Simulation summary

With r2SCAN+rVV10, we obtain for the reaction O-H* + Mn(iPr-amd)2 → O-Mn(iPr-amd)* + HiPr-amd (Mn(iPr-amd)2 = bis(N,N'-diisopropylacetamidinato)manganese) at a full inhibitor layer of (dimethylamino)trimethylsilane (bound by SiMe3(NMe2) + H* → SiC3H9* + C2H7N; 2.8 per nm²) on a-SiO2 (4.1 OH/nm²) (A = 1.45 nm² per cell) (remark: not checked against measurements; one patch of a glass that a learned potential made; the slab has a lower form) a reaction energy (from the separated reactants to the adsorbed products) of 1.10 eV and a reaction energy (from the separated reactants to the separated products) of 0.37 eV.
Calculations on the reaction [CH3S]* + HfCl4 → Cl* + [CH3S]HfCl3 at a full inhibitor layer of methanethiol (bound by MeSH + OH* → CH3S* + H2O; 3.3 per nm²) on amorphous HfO2 with 6.7 OH per nm² (1.19 nm² cell) with optB88-vdW//r2SCAN+rVV10 (remark: not checked against measurements; one patch of a glass that a learned potential made) yield a reaction energy (from the separated reactants to the separated products) of 0.11 eV.
Calculations on the reaction HfCl4 → HfCl3* + Cl* at a full inhibitor layer of FC6H4NH2 (bound by FC6H4NH2 → C6H5NF* + ½ H2; 5.4 per nm²), less one molecule per cell, on bare Cu(111) slab (A = 1.48 nm² per cell) with rev-vdW-DF2//r2SCAN+rVV10 (remark: not checked against measurements; the inhibitors move aside, over an unknown barrier) yield a reaction energy (from the separated reactants to the adsorbed products) of 0.56 eV.
Calculations on the reaction Co(CO)3(NO) → Co(CO)3* + NO* at a full inhibitor layer of butanethiol (bound by BuSH → C4H9S* + ½ H2; 5.6 per nm²) on bare TiN(100) (1.78 nm² cell) with r2SCAN+rVV10 (remark: not checked against measurements; other bonds change too; the inhibitors move aside, over an unknown barrier; the reference layer relaxed to a lower form) yield a reaction energy (from the separated reactants to the adsorbed products) of 1.83 eV.